DFT results

| formula | system | theory | remark | activation barrier (from the adsorbed state) [eV] | transition-state energy (relative to the separated reactants) [eV] | reverse barrier [eV] | overall barrier (largest rise from any state to a later one) [eV] |
|---|---|---|---|---|---|---|---|
| Si(001)-(2×1):H surface with SB steps of the nonrebonded type, bare only at the reaction site | reaction C2H2(g) → C2H2* (addition to dangling bonds; one C atom bonds to each site) at two neighbouring atoms of a step's edge (bare Si and bare Si), 4.73 nm² surface cell | RPBE//r2SCAN+rVV10 | r2SCAN+rVV10 missed its lab check on barriers; a spin crossing wasn't calculated | -0.03 | -0.35 | 2.33 | 0.00 |